Crystal, Space group, System, Method, Remark, Result
Co5Ni3, "I-4m2, tetragonal", -, r²SCAN-L, -, magnetic moment 1.30 μB per atom
Ruddlesden-Popper O4Sr2Ti, "I4/mmm, tetragonal", +1% biaxial strain in the (001) plane, DFT-LDA, -, hole mass (harmonic mean over directions) 1.492 m_e
MoZr7, "P4/mmm, tetragonal", -, GGA-PBEsol, -, density of states within about 0.2 eV of the Fermi level 1.553 states/eV per atom
HgGe3C2, P3m1, -, SCAN, doubtful: it includes the strain energy of another functional's geometry, formation energy 0.98 eV per atom
Cd2Mg2Se5Zn, "Imm2, orthorhombic", -, r²SCAN0, -, calculated band gap 3.35 eV
TlOCl, Pmmn, -, CAM-B3LYP, -, calculated band gap 4.55 eV
AlGaO2Sc6, "Fmmm, orthorhombic", -, GGA-PBEsol, -, density of states within about 0.2 eV of the Fermi level 0.573 states/eV per atom
SSe7Sn3Ta, "P3m1, trigonal", -, r²SCAN+D3(BJ), -, elastic constant C33 32.85 GPa; elastic constant C44 9.94 GPa; Poisson's ratio (Hill average) 0.243
TiFe6Ge4Si2, P6/mmm, +3% uniaxial strain along [1-100], PBEsol+DMFT, -, largest lasting moment of a d shell in the paramagnet 0.927 μB; largest instantaneous moment of a d shell 1.884 μB; mass enhancement of the quasiparticles 2.178
Mn3V, "Pm-3m, cubic", -, r²SCAN+SOC, -, density of states within about 0.2 eV of the Fermi level 1.398 states/eV per atom
NiPt6Ru, "P4/mmm, tetragonal", -, AM05, -, magnetic moment 0.11 μB per atom
GeRu5, "Cmmm, orthorhombic", -, optPBE-vdW, doubtful: it includes the strain energy of another functional's geometry, formation energy 0.13 eV per atom
CaY3Zn8, "R3m, rhombohedral", -, GGA-PBEsol, -, calculated band gap 0.00 eV
Cd2CuF8Sr, "Cmmm, orthorhombic", -, GGA-PBEsol, -, calculated band gap 0.15 eV
ZnAg, Fd-3m, -, AM05, -, density of states within about 0.2 eV of the Fermi level 0.277 states/eV per atom
Ni6Cu2Zn, Fmmm, -, PET-OMat-S (machine-learned potential), -, volume 11.2 Å³ per atom